DFT results

[hybrid DFT (HSE06)] monoclinic Ti4C2O (001) (C2/m, no. 12), film thickness 4.6 Å: vacuum work function = 4.72 eV
[DFT (PBEsol)] monoclinic Ga2AlZr6N3 (C2/m, no. 12): mean atomic volume = 15.8 Å^3/atom